Computed values

Al3In5N8 (P3m1, no. 156) / r2SCAN meta-GGA / mean electron mass: 0.13 m_e
TaCuS3 (Pnma, no. 62), uniaxial strain ∥ [001]: -1.5% / GGA-PBEsol / mean electron mass: 0.81 m_e
alpha-bismuth trifluoride / GGA-PBEsol / mean electron mass: 0.53 m_e
MgSiAs2O8 (Amm2), +2% uniaxial strain along [010] / GGA-PBEsol / mean electron mass: 0.39 m_e
GeMgO2 (P21/m, no. 11) / r2SCAN meta-GGA / mean electron mass: 0.82 m_e
Sr2AlTaO6 (P4/mmm), +1.5% biaxial strain in the (001) plane, other dimensions held / SCAN (remark: doubtful) / mean electron mass: 0.44 m_e
Ti2PbBaO6 (Pmm2, no. 25) / AM05 (remark: doubtful: it relaxed to a cell whose proportions differ from the given one's by over 8%) / mean electron mass: 0.70 m_e
HZO (Pmn21, no. 31), P = 20 GPa / r2SCAN meta-GGA / mean electron mass: 0.69 m_e
Mo3WS3Te5 (Pm, no. 6), +1.6% biaxial strain parallel to (001) / GGA-PBEsol / mean electron mass: 0.60 m_e
Ba2BiTaO6 (Pmm2) / AM05 (remark: doubtful) / mean electron mass: 1.11 m_e
Al2Ga3InP6 (Cm, no. 8) / WC / mean electron mass: 0.21 m_e
lithium indium telluride (R3m, no. 160) / mBJ / mean electron mass: 0.15 m_e
SnCd3Sc2O8 (Cm, no. 8), uniaxial strain ∥ [001]: +3% / GGA-PBEsol / mean electron mass: 0.30 m_e
Cd7HgSe6Te2 (Amm2) / PBE+D3 (remark: doubtful: the gap is so narrow that the bands may be inverted) / mean electron mass: 0.03 m_e
ZnBe3S3Se (R3m, no. 160) / GGA-PBEsol / mean electron mass: 0.38 m_e
lead metasilicate (Pm-3m, no. 221) / GGA-PBE / mean electron mass: 0.28 m_e